- orthorhombic AgPtMg₂ [Pmmm]: DFT (r2SCAN) incompressibility 93 GPa
- monoclinic PbSnGe₂CSi₃ [Pm]: MACE-MPA-0 (machine-learned potential) (remark: doubtful: it relaxed to a cell whose proportions differ from the given one's by over 8%) Voigt–Reuss–Hill shear modulus 14.44 GPa, aggregate Young's modulus Y (VRH) 39.78 GPa, maximum phonon frequency at Γ (simulation cell) 621.7 1/cm, ΔH_mix relative to SnPbGe₃Si₃ (Pm) and SnPbC₃Si₃ (Pm) 78.66 meV/atom, VRH Poisson's ratio 0.378, longitudinal sound velocity vl (polycrystalline) 3.705 km s⁻¹
- cubic GaInCa₆O₂ [Fm3̄m], pressurized to 4 GPa: hybrid DFT (HSE06) cell volume per atom 21.2 Å^3/atom
- hexagonal Au₃Ni₂Ti₃ [P6̄2m]: EAM (force field) (remark: doubtful: it relaxed to a cell whose proportions differ from the given one's by over 8%) elastic stiffness constant C44 45.08 GPa, VRH Poisson's ratio 0.373, longitudinal sound velocity vl (polycrystalline) 3.947 km s⁻¹, polycrystalline transverse sound velocity 1.778 km s⁻¹, Debye temperature from elastic constants 235.7 K
- tetragonal Pd₃MoTi₄ [P4/mmm]: r2SCAN-L cell volume per atom 15.8 Å^3/atom
- hexagonal NiLi₅ [P6̄2m]: DFT (PBEsol) DOS near EF (about ±0.2 eV) 0.386 states/eV per atom, Voigt–Reuss–Hill shear modulus 8.97 GPa, aggregate Young's modulus Y (VRH) 24.09 GPa, elastic stiffness constant C11 34.81 GPa, elastic stiffness constant C12 23.37 GPa, elastic stiffness constant C13 15.23 GPa
- monoclinic Al₄PN₂Sb [Pm]: hybrid DFT (HSE06) calculated VBM–CBM gap 0.00 eV
- tetragonal NiRuSi₂ [P4mm]: optB88-vdW ΔEf -0.37 eV per atom
- tetragonal Pt₄Ti₂HfSb₄ [I4̄2m]: PET-MAD-S 1.6 (machine-learned potential) ΔEf -0.83 eV per atom
- cubic Cu₃AsTe₄ [P4̄3m], pressurized to 0.5 GPa: DFT (r2SCAN) a 5.947 angstrom, volumetric mass density 6.125 g/cm3, mean nearest-neighbor separation 2.556 angstrom, mean distance d_avg of the 4 nearest atoms from the Te site 2.578 angstrom
- ZnSe [Fm-3m], +1% biaxial strain in the (001) plane: hybrid DFT (HSE06) calculated VBM–CBM gap 0.00 eV [experiment: unstrained ZnSe (phase not stated): band gap 2.7 eV (300 K, direct; zincblende and wurtzite not distinguished)]
- SrMgCdSn2 [F222]: PET-MAD-S 1.6 (machine-learned potential) maximum phonon frequency at Γ (simulation cell) 226.7 1/cm
- hexagonal CoVGe [P6₃/mmc]: rSCAN (remark: doubtful: the average over energy may be far from the value at the Fermi level itself, and can even change the other way) DOS near EF (about ±0.2 eV) 0.988 states/eV per atom
- hexagonal TlNaTe₂ [P6̄m2]: PET-OMAD-S (machine-learned potential) ΔEf -0.39 eV per atom
- monoclinic Zn₂HgCdS₄ [Cm], uniaxial strain ε = +0.75% along [010]: evGW0@r2SCAN calculated smallest valence-to-conduction band gap at the same k-point 2.204 eV
- tetragonal InK₃Br₄ [I4/mmm], +3.6% biaxial strain parallel to (001), zero out-of-plane strain: evGW@r2SCAN calculated VBM–CBM gap 5.15 eV
- trigonal LiYSe₂ [P3̄m1]: DFT (PBEsol) frequency of the lowest Γ-point optical mode (negative values denote imaginary frequencies) 123.9 1/cm, ε∞ (isotropic average) 7.431, direction-averaged lattice contribution to the thermal conductivity at room temperature 2.806 W/m·K, κph(300 K) perpendicular to the c axis 3.475 W/m·K, orientationally averaged refractive index in the long-wavelength limit 2.726, birefringence (ne − no) -0.280
- tetragonal Co₈Pd [I4/mmm], +3% biaxial strain parallel to (001), zero out-of-plane strain: DFT (r2SCAN) (remark: without LO-TO splitting) ω_max(Γ) 236 1/cm
- rhombohedral ZnRh₃Ca₂ [R3̄m]: hybrid DFT (HSE06) ΔEf -0.53 eV per atom
- rhombohedral KGeAs [R3m]: DFT (r2SCAN) electron band mass 0.10 mₑ
- trigonal Sn₂AuPd₂ [P3̄m1]: DFT (PBEsol) (remark: without LO-TO splitting) ω_max(Γ) 177 1/cm
- rhombohedral Sn₇Se₅Te₂ [R3̄m], +6.75% [112̄0]/[0001] shear strain: rev-vdW-DF2 strain-induced change in total energy 18.39 meV/atom, shearing stress 2.910 GPa
- tetragonal ZnSr₃ [P4/mmm]: DFT (PBEsol) ΔEf -0.07 eV per atom
- CsRbMgSe2 [I-4m2]: HSE06+BSE median photon energy of the optical transitions 4.426 eV